Simulation summary

| compound | space group | method | shear modulus [GPa] | Young's modulus [GPa] | Poisson ratio | density [g/cm³] | hydrostatic bulk modulus [GPa] | universal anisotropy index |
|---|---|---|---|---|---|---|---|---|
| Zn<sub>2</sub>Au<sub>2</sub>Cu<sub>2</sub>Pd | C2/m, No. 12 | r2SCAN meta-GGA | 31.7 | 88.6 | 0.40 | 12.5 | 146 | 2.0 |
| CH<sub>7</sub>N<sub>7</sub>O<sub>4</sub> | P-1, No. 2 | r²SCAN+rVV10 | 6.0 | 16.3 | 0.36 | 1.78 | 16.5 | 13 |
| C<sub>16</sub>H<sub>26</sub>Cu<sub>2</sub>N<sub>4</sub>O<sub>12</sub> | P-1, No. 2 | r²SCAN+rVV10 | 9.6 | 24.7 | 0.29 | 1.85 | 16.1 | 8.8 |
| SnK<sub>2</sub>P<sub>2</sub>O<sub>7</sub> | P2<sub>1</sub>/c, No. 14 | r2SCAN meta-GGA | 18.1 | 45.6 | 0.26 | 3.20 | 30.4 | 0.64 |
| La2Ir4ZnGa3 | P-4m2 | r2SCAN meta-GGA | 41.0 | 112 | 0.37 | 11.6 | 143 | 0.19 |
| BaMn2Al9 | P6/mmm | r2SCAN meta-GGA | 54.4 | 130 | 0.20 | 3.61 | 71.5 | 0.16 |
| Ga<sub>5</sub>IrRh<sub>4</sub> | P4/mmm, No. 123 | r2SCAN meta-GGA | 75.2 | 202 | 0.34 | 11.6 | 217 | 0.03 |
| RuRhSrO<sub>6</sub> | P312, No. 149 | r2SCAN meta-GGA | 40.1 | 106 | 0.33 | 5.22 | 87.4 | 1.2 |
| Ca2Pt3GaSi4 | P-4m2 | r2SCAN meta-GGA | 37.3 | 102 | 0.36 | 8.04 | 122 | 0.34 |
| Pd<sub>3</sub>MgLa<sub>2</sub>Ge<sub>4</sub> | P-4m2, No. 115 | r2SCAN meta-GGA | 42.3 | 111 | 0.32 | 7.55 | 101 | 0.46 |
| Mo<sub>2</sub>Hf<sub>2</sub>C<sub>3</sub> | C2/m, No. 12 | r2SCAN meta-GGA | 129 | 325 | 0.26 | 10.9 | 215 | 0.95 |
| MoW<sub>3</sub>Se<sub>2</sub>S<sub>6</sub> | P-6m2, No. 187 | r²SCAN+rVV10 | 41.1 | 99.7 | 0.21 | 7.38 | 40.5 | 5.7 |
| Ca3RhIn3Ge2 | P-62m | r2SCAN meta-GGA | 39.1 | 97.7 | 0.25 | 5.78 | 65.1 | 0.27 |
| SnRu<sub>2</sub>La<sub>2</sub> | C2/c, No. 15 | r2SCAN meta-GGA | 27.2 | 74.0 | 0.36 | 8.37 | 87.7 | 0.47 |
| gallium bismuthide | P4/nmm, No. 129 | r²SCAN+rVV10 | 10.1 | 27.4 | 0.36 | 8.37 | 27.6 | 1.5 |
| Cu<sub>2</sub>Rh<sub>4</sub>Y<sub>2</sub>B | I4/mmm, No. 139 | r2SCAN meta-GGA | 61.3 | 163 | 0.33 | 9.07 | 161 | 0.30 |